| Crystal | System | Method | Remark | Incorporation energy of the added H relative to H2 at 0 K, uncorrected [eV] |
|---|---|---|---|---|
| a shorted capacitor of polar (Pca21) Hf0.5Zr0.5O2 (001) between Mo(110) electrodes | 8 cation planes thick, ordered alloy, bcc Mo strained to fit the film, abrupt single-domain model, polarization counted from cubic fluorite, polarized from bottom to top, with one added H atom in the top electrode, one per 79 Å², neutral cell | RPBE on r2SCAN+rVV10 geometries | not checked against measurements | 0.70 |